Simulation summary

[r2SCAN+rVV10] K2SnP2 (#72): CBM effective mass = 1.10 m_e
[r2SCAN+rVV10] Cs2CaCdAs2 (#115): CBM effective mass = 0.20 m_e
[r2SCAN] Li4Sr3Ge2N6 (#12): CBM effective mass = 0.38 m_e
[r2SCAN+rVV10] C12H16BN6NaS3 (P-1): CBM effective mass = 4.50 m_e
[r2SCAN+U+rVV10] Fe5(TeO3)6Cl2 (#1): CBM effective mass = 17.00 m_e
[r2SCAN+rVV10] RbAgPuS3 (#11): CBM effective mass = 5.90 m_e
[r2SCAN] PbTiO4 (#109): CBM effective mass = 0.48 m_e
[r2SCAN+rVV10] Sr2HgSbAs (#36): CBM effective mass = 0.10 m_e
[r2SCAN] TlBH4 (#44): CBM effective mass = 0.86 m_e
[r2SCAN+rVV10] LaH2I (#166): CBM effective mass = 2.00 m_e
[r2SCAN+rVV10] K2Au2SnS4 (#2): CBM effective mass = 0.52 m_e
[r2SCAN+U] KLi6WO6 (R-3m): CBM effective mass = 10.00 m_e
[r2SCAN] AuAsOS (#4): CBM effective mass = 0.98 m_e
[r2SCAN] ordered Cs1.5Rb0.5ZnSn (#6): CBM effective mass = 0.90 m_e
[r2SCAN+rVV10] SnI2 (#186): CBM effective mass = 0.37 m_e
[r2SCAN+rVV10] C9H9NO3 (#2): CBM effective mass = 3.70 m_e
[r2SCAN+rVV10] C5H9N3 (#14): CBM effective mass = 2.90 m_e
[r2SCAN+rVV10] C16H9NO6 (#7): CBM effective mass = 5.80 m_e
[r2SCAN] AgMg5O6 (#12): CBM effective mass = 4.80 m_e
[r2SCAN] LiAcNbN3 (#15): CBM effective mass = 0.52 m_e
[r2SCAN+rVV10] Cs2CuMnS4 (#70): CBM effective mass = 1.30 m_e
[r2SCAN+rVV10] Rb3PbGe2Cl9 (#164): CBM effective mass = 0.34 m_e
[r2SCAN+U] Mn23FeO32 (#2): CBM effective mass = 1.60 m_e
[r2SCAN] RbNa2SnF8 (#10): CBM effective mass = 30.00 m_e